Calculated properties

Ca$_2$Sr$_6$N$_4$Se (space group R3m), +0.8% biaxial strain in the (0001) plane
functional: HSE
theoretical energy gap: 0.76 eV

ordered Na$_{0.8}$Li$_{0.2}$I (space group Immm)
functional: PBEsol+D3(BJ)
theoretical energy gap: 3.54 eV

TiCr2 (space group Fd-3m), -1.5% biaxial strain in the (001) plane
functional: HSE
theoretical energy gap: 0.00 eV

CuPtWTi (space group Pmmm)
functional: WC
theoretical energy gap: 0.00 eV

bismuth sulfochloride (space group P3m1)
functional: RS-DDH+SOC
theoretical energy gap: 1.88 eV
measured: BiSCl (SbSI type, Pnma): band gap 1.89 eV

Sc$_3$AlO$_6$ (space group R3)
functional: HSE
theoretical energy gap: 6.23 eV

ordered Sn$_{0.5}$Ge$_{0.5}$Se$_{0.5}$Te$_{0.5}$ (space group Pmn2$_1$)
functional: PBEsol0
theoretical energy gap: 1.34 eV

GaAl5P6 (space group P-4m2), at 3 GPa
functional: evGW@r2SCAN
theoretical energy gap: 2.45 eV

sulfur dioxide (space group Ima2)
functional: HSE
theoretical energy gap: 4.74 eV

Pd3Ag (space group Cmmm)
functional: HISS
theoretical energy gap: 0.00 eV

KC2O2 (space group C2/m)
functional: GGA-PBEsol
theoretical energy gap: 2.65 eV

ordered PbSe$_{0.5}$S$_{0.25}$Te$_{0.25}$ (space group Cm), -1% uniaxial strain along [001]
functional: HISS+SOC
remark: doubtful: the k-points may have missed a band edge, or a crossing of bands
theoretical energy gap: 0.78 eV

vanadium ditelluride (space group P6$_3$mc)
functional: PBEsol+DMFT
theoretical energy gap: 0.00 eV

Ta4FeCo (space group I422), +4.5% shear strain between [110] and [001]
functional: AM05
theoretical energy gap: 0.00 eV

Rb3KI4 (space group Cmmm), -2% biaxial strain in the (001) plane
functional: r2SCANh
theoretical energy gap: 5.02 eV

CaAu$_2$SiTe$_4$ (space group I$\bar{4}$2m)
functional: HSE
theoretical energy gap: 1.09 eV